According to r2SCAN meta-GGA, tetragonal SnLaK in P4/nmm has a ρ_calc of 3.63 g/cm³ and a cohesive energy per atom of 3.14 eV atom⁻¹.
At the r2SCAN meta-GGA level, B33 PtHf in Cmcm shows a logarithmic average phonon frequency ω_log in r2SCAN of 8.5 meV and a λ⟨ω²⟩ (r2SCAN) of 44 meV².